Calculated properties

Within r2SCAN meta-GGA, B4BiAsSb2 in Amm2 (+1.6% biaxial strain in the (001) plane, other dimensions held) is found to have a lowest photon energy hν with α ≥ 10 μm⁻¹ of 2.489 eV, a reflectivity R(λ = 589 nm) of 36.00 %, a RI at 589 nm of 3.996, an imaginary refractive index (589 nm) of 0.111, a RI at 193 nm of 1.647 and an imaginary refractive index (193 nm) of 3.196. Within r2SCAN meta-GGA, orthorhombic IrRu₅MoW in Amm2 is found to have a volume per atom of 14.1 Å^3/atom. rhombohedral LuY₇C₃N in R3m was studied in HSE06 hybrid DFT, where its volume per atom equals 22.1 Å^3/atom. Within WC, A15 PdV₃ in Pm-3n ([001], [110] shear strain component = +3.38%) is found to have a density of states N(E) averaged over approximately E_F ± 0.2 eV of 1.613 states/eV per atom. Within HSE06 hybrid DFT, MnFe2PtNi4 in P4/mmm is found to have a net spin moment of 1.68 μB per atom. hexagonal GaRhZr in P-6m2 was studied in DFT (PBEsol), where its bulk modulus B equals 161 GPa. ilmenite-type magnesium metasilicate ((11-20) in-plane biaxial strain of -3%) was studied in rigid-ion Morse (force field), where its ΔE vs. the undeformed cell equals 18.41 meV per atom and its mean biaxial stress (tension positive) equals -11.38 GPa. Within SevenNet-l3i5 (machine-learned potential), monoclinic Sn₂ZnCa₂ in C2/m is found to have a wavenumber of the lowest-lying optical phonon at the Brillouin zone centre (negative if imaginary) of 40.16 cm-1. Within r2SCAN meta-GGA, orthorhombic Ag₅Ti in Cmmm (in the MnAg₅ lattice) is found to have a maximum local spin moment of 1.277 μ_B. orthorhombic NbLu₂YO₇ in Cmcm was studied in r²SCANh, where its calculated min. direct gap equals 4.089 eV. Within MACE-MPA-0 (machine-learned potential), tetragonal Al₂Ba₂P₂O in I4/mmm is found to have a wavenumber of the lowest-lying optical phonon at the Brillouin zone centre (negative if imaginary) of -69.13 cm-1. Within DFT (PBEsol), triclinic BeLi₂SiTe₄ in P1 ((001) in-plane biaxial strain of +3%) is found to have a ΔE vs. the undeformed cell of 4.085 meV per atom and a mean biaxial stress (tension positive) of 0.855 GPa. Within r²SCAN+D3(BJ), monoclinic Ti₄SeS₃Te₄ in Cm is found to have a volume per atom of 23.6 Å^3/atom. Within r2SCAN meta-GGA, Cs4Rb4ZnHgBi4 in C2/m (at 0.5 GPa) is found to have a volume per atom of 51.9 Å^3/atom. Pt3Cu3Ga2 in Pmmm (on the lattice of Ag3Cu3Ga2) was studied in DFT (PBEsol), where its bulk modulus B equals 144 GPa. Within SevenNet-0 (machine-learned potential), monoclinic Pt₆PdFe₂ in C2/m is found to have a volume per atom of 14.8 Å^3/atom.